DFT results

formula; method; spacing [Å]
Pd (111)/Ta2O5 (110) interface; r²SCAN+rVV10; 2.02